First-principles data

formula; method; first reactant's reacting Ti–Br bond length [Å]; first-reactant Mayer bond order for the Ti–Br bond that undergoes reaction; Ti partial charge in the first reactant (Hirshfeld scheme) [e]; R_In–C (reacting bond in reactant 2) [Å]; In–C Mayer bond order in the second reactant (reacting bond); indium partial charge in reactant 2 (Hirshfeld scheme) [e]
TiBr4 + In(CH3)3 → Ti(CH3)Br3 + In(CH3)2Br (gas-phase ligand exchange); ωB97X-D3(BJ); 2.30; 1.24; 0.30; 2.15; 1.03; 0.60